formula; symmetry; system; functional; remark; result
Ta₃Ni₂(1 1 0); I4/mmm, tetragonal; t_film = 8.9 Å; HSE; -; DOS within ~0.2 eV of EF 0.698 states/eV per atom
AuCu₂InSn₄(11-20); P-3m1, trigonal; t_film = 10.8 Å; r²SCAN+SOC; -; DOS within ~0.2 eV of EF 0.407 states/eV per atom
AuCu₅(0 1 0); Cmmm, orthorhombic; t_film = 11.0 Å; DFT-LDA; doubtful; DOS within ~0.2 eV of EF 0.268 states/eV per atom
Sc₂Co₂Zn(1 0 0); Immm, orthorhombic; t_film = 11.8 Å; r²SCAN+rVV10; -; DOS within ~0.2 eV of EF 0.697 states/eV per atom
SrMgPtGa₂; Imm2, orthorhombic; -; r²SCAN+SOC; -; DOS within ~0.2 eV of EF 0.506 states/eV per atom
Mg3Pr; Fm-3m; (110) surface, 5.2 Å film; mBEEF; doubtful; "DOS within ~0.2 eV of EF 1.147 states/eV per atom; spin polarisation in the vicinity of the Fermi level 46.02 %"
SrRhZn(1 0 0); P4/nmm, tetragonal; t_film = 9.0 Å; GGA-PBEsol; doubtful; DOS within ~0.2 eV of EF 0.339 states/eV per atom
Hf₂ZnC; -; film, in (10-10) orientation,, thickness: approx. 8 Å, indexing: ordered cell; LDA+SOC; -; DOS within ~0.2 eV of EF 0.694 states/eV per atom
Sr2Ga2Al; C2/m; -; SOGGA; -; DOS within ~0.2 eV of EF 0.552 states/eV per atom
FeAs₄(0 0 1); C2/m, monoclinic; t_film = 18.6 Å; HSE; -; DOS within ~0.2 eV of EF 0.147 states/eV per atom
Ti₂MoAl(1 1 0); P4/mmm, tetragonal; t_film = 9.1 Å; rev-vdW-DF2; -; DOS within ~0.2 eV of EF 1.104 states/eV per atom
CsCl-type ThSe(1 1 0); -; t_film = 20.4 Å; r²SCAN; -; DOS within ~0.2 eV of EF 0.796 states/eV per atom
Cu₂P; -; film, in (111) orientation,, thickness ~12 Å, Au replacing the outermost Cu atoms; HSE; -; DOS within ~0.2 eV of EF 0.346 states/eV per atom
Nb₂V₃Mo₂; R-3m, rhombohedral; -; SOGGA; -; DOS within ~0.2 eV of EF 1.210 states/eV per atom
ZrIn2Ga; I4/mmm; (100) surface, 8.2 Å film; WC; -; DOS within ~0.2 eV of EF 0.776 states/eV per atom
Zr₃TiN₄(1 0 0); I4/mmm, tetragonal; t_film = 11.2 Å; HSE; -; DOS within ~0.2 eV of EF 0.320 states/eV per atom
Pt5NiGe4; Amm2; -; GGA-PBEsol; -; "DOS within ~0.2 eV of EF 0.416 states/eV per atom; Voigt–Reuss–Hill shear modulus 56.23 GPa; E_VRH 153.3 GPa; VRH Poisson's ratio 0.363; aggregate compressional wave velocity VP 4.290 km/s; transverse elastic wave velocity in the polycrystal 1.990 km/s"
Sr4Ca3Zn2; C2/m; (010) surface, 6.3 Å film; HSE; -; DOS within ~0.2 eV of EF 0.863 states/eV per atom
LaAg₅Zn₇(1 0 0); C2, monoclinic; t_film = 9.1 Å; DFT-LDA; -; DOS within ~0.2 eV of EF 0.387 states/eV per atom
Sc₃Ta₂NbC₆; -; film, in (010) orientation,, film thickness ca. 14 Å, Miller–Bravais indices {11-20} in the underlying hexagonal lattice; BEEF-vdW; -; DOS within ~0.2 eV of EF 0.247 states/eV per atom
MgLa₂(1 0 0); Cmcm, orthorhombic; t_film = 5.7 Å; HSE; -; DOS within ~0.2 eV of EF 1.096 states/eV per atom
ScNi(1 1 0); Pm-3m, cubic; t_film = 4.4 Å; DFT-LDA; -; DOS within ~0.2 eV of EF 0.758 states/eV per atom
Ni₂AuSn₄(11-20); R-3m, rhombohedral; t_film = 10.5 Å; GGA-PBEsol; -; DOS within ~0.2 eV of EF 0.492 states/eV per atom
Y₃NbRu₄; P4/mmm, tetragonal; -; HISS; -; DOS within ~0.2 eV of EF 0.292 states/eV per atom
TaPt₂SSe₅; Cm, monoclinic; 2D slab, thickness 1 layer; r²SCAN+D3(BJ); -; DOS within ~0.2 eV of EF 0.447 states/eV per atom
Sc₂RhGa₃(10-10); P6₃/mmc, hexagonal; t_film = 9.1 Å; r²SCAN+rVV10; -; DOS within ~0.2 eV of EF 0.511 states/eV per atom
LaPdSi; I4₁md, tetragonal; -; r²SCAN+D3(BJ)-ATM; -; DOS within ~0.2 eV of EF 0.554 states/eV per atom
Ir₄Ni(1 0 0); I4/m, tetragonal; t_film = 11.9 Å; vdW-DF3-opt2; -; DOS within ~0.2 eV of EF 1.279 states/eV per atom
TaVW₄; P4/mmm, tetragonal; -; r²SCAN; -; DOS within ~0.2 eV of EF 0.418 states/eV per atom
HfZrTi₂As₂(1 0 0); I4mm, tetragonal; t_film = 7.5 Å; HISS; -; DOS within ~0.2 eV of EF 0.644 states/eV per atom
Ni5Ge; Cmmm; (010) surface, 10.4 Å film; GGA-PBEsol; -; "DOS within ~0.2 eV of EF 1.244 states/eV per atom; spin polarisation in the vicinity of the Fermi level -38.05 %; highest spin magnetic moment among all atomic sites 0.260 μ_B"
Ti₄WGe₃(1 0 1); I4/mcm, tetragonal; t_film = 6.8 Å; r²SCAN; -; DOS within ~0.2 eV of EF 0.925 states/eV per atom